{"compound": "(CH3)3CNH2 adsorbed on the Cu(111) surface", "method": "rev-vdW-DF2", "remark": "this method missed its lab check", "adsorption energy, with more negative values meaning stronger binding [eV]": -0.90, "formation energy (gas-phase references: CH4, NH3, H2) [eV]": 1.70}